First-principles data

Task: estimate the HSE06 on r2SCAN geometries result for an O atom (neighbours Ga at 1.79 Å (which has 4 O), Ga at 1.82 Å (3 O), Zn at 1.96 Å (4 O); 2.84 Å from the defect) at an O vacancy (charge +1; the missing O was bonded to 1 Ga and 2 Zn; nearest metals Ga at 1.9 Å, Zn at 2.3 Å, Zn at 2.3 Å, Zn at 3.1 Å and In at 3.7 Å) in amorphous InGaZnO4 with a low mass density of 5.24 g cm⁻³ (remark: a learned potential made the glass; this form is never the stable one in HSE06).
Answer: atomic s spin population ρs in the PAW sphere 0.008 electrons and atomic p spin population (PAW sphere) 0.047 electrons